wurtzite AlN with Zn on 8.33% of the cation sites and Zr on 8.33% of the cation sites, (0001) film at +3% biaxial strain, one quasi-random Al40Zn4Zr4N48 cell by LDA (remark: not checked against measurements) → clamped static relative permittivity perpendicular to the c axis 9.73, ε_zz (static, z ∥ c) at constant strain 13.56
Ca/Ti co-substituted wurtzite AlN with cation-site fractions of 8.33% Ca and 8.33% Ti, (0001) film, +1% biaxial strain, one Al40Ca4Ti4N48 SQS by LDA (remark: not checked against measurements) → clamped static relative permittivity perpendicular to the c axis 9.56, ε_zz (static, z ∥ c) at constant strain 12.20
wurtzite GaN with Sc on 33.3% of the cation sites, (0001) film at +3% biaxial strain, one quasi-random Ga32Sc16N48 cell by r2SCAN (remark: not checked against measurements) → clamped static relative permittivity perpendicular to the c axis 11.55, ε_zz (static, z ∥ c) at constant strain 15.78
Mg/Hf co-substituted wurtzite GaN with cation-site fractions of 4.17% Mg and 4.17% Hf, cell and ions relaxed to zero stress, single Ga44Mg2Hf2N48 SQS cell by r2SCAN (remark: not checked against measurements) → clamped static relative permittivity perpendicular to the c axis 9.73, ε_zz (static, z ∥ c) at constant strain 10.99
wz-GaN with a cation-site La concentration of 33.3%, cell and ions relaxed to zero stress, single Ga32La16N48 SQS cell by r2SCAN+rVV10 (remark: not checked against measurements) → clamped static relative permittivity perpendicular to the c axis 17.58, ε_zz (static, z ∥ c) at constant strain 19.72
wurtzite GaN with Mg on 4.17% of the cation sites and O on 4.17% of the anion sites, stress-free, one quasi-random Ga46Mg2N46O2 cell by HSE06 (remark: not checked against measurements) → clamped static relative permittivity perpendicular to the c axis 9.20, ε_zz (static, z ∥ c) at constant strain 10.34
wurtzite GaN with Gd on 33.3% of the cation sites, stress-free, one quasi-random Ga32Gd16N48 cell by PBEsol (remark: not checked against measurements) → clamped static relative permittivity perpendicular to the c axis 12.54, ε_zz (static, z ∥ c) at constant strain 15.79
wurtzite AlN with B on 4.17% of the cation sites, (0001) film at +2% biaxial strain, one quasi-random Al46B2N48 cell by LDA (remark: not checked against measurements) → clamped static relative permittivity perpendicular to the c axis 8.65, ε_zz (static, z ∥ c) at constant strain 10.11
wz-ZnO with a cation-site Ca concentration of 8.33%, (0001) film, 0% biaxial strain, one Zn44Ca4O48 SQS by r2SCAN+rVV10 (remark: not checked against measurements) → clamped static relative permittivity perpendicular to the c axis 8.54, ε_zz (static, z ∥ c) at constant strain 9.66
Zn/Sn co-substituted wurtzite GaN with cation-site fractions of 12.5% Zn and 12.5% Sn, cell and ions relaxed to zero stress, single Ga36Zn6Sn6N48 SQS cell by r2SCAN (remark: not checked against measurements) → clamped static relative permittivity perpendicular to the c axis 10.70, ε_zz (static, z ∥ c) at constant strain 12.06
wz-Zn0.67Mg0.33O with a cation-site Ca concentration of 4.17%, cell and ions relaxed to zero stress, single Zn30Mg16Ca2O48 SQS cell by r2SCAN+rVV10 (remark: not checked against measurements) → clamped static relative permittivity perpendicular to the c axis 7.23, ε_zz (static, z ∥ c) at constant strain 8.37
wurtzite AlN with Mg on 16.7% of the cation sites and Hf on 16.7% of the cation sites, (0001) film at +3% biaxial strain, one quasi-random Al32Mg8Hf8N48 cell by r2SCAN (remark: not checked against measurements) → clamped static relative permittivity perpendicular to the c axis 9.43, ε_zz (static, z ∥ c) at constant strain 14.32
wz-AlN with a cation-site Gd concentration of 33.3%, cell and ions relaxed to zero stress, single Al32Gd16N48 SQS cell by HSE06 → clamped static relative permittivity perpendicular to the c axis 10.58, ε_zz (static, z ∥ c) at constant strain 13.84
Ca/Zr co-substituted wurtzite Al0.75Sc0.25N with cation-site fractions of 8.33% Ca and 8.33% Zr, cell and ions relaxed to zero stress, single Al28Sc12Zr4Ca4N48 SQS cell by r2SCAN → clamped static relative permittivity perpendicular to the c axis 10.15, ε_zz (static, z ∥ c) at constant strain 14.55
wz-Ga0.75Sc0.25N with a cation-site Gd concentration of 2.08%, cell and ions relaxed to zero stress, single Ga35Sc12GdN48 SQS cell by r2SCAN (remark: not checked against measurements) → clamped static relative permittivity perpendicular to the c axis 10.63, ε_zz (static, z ∥ c) at constant strain 12.87
wz-Al0.75Sc0.25N with a cation-site La concentration of 16.7%, (0001) film, +2% biaxial strain, one Al28Sc12La8N48 SQS by r2SCAN+rVV10 (remark: not checked against measurements) → clamped static relative permittivity perpendicular to the c axis 13.23, ε_zz (static, z ∥ c) at constant strain 17.10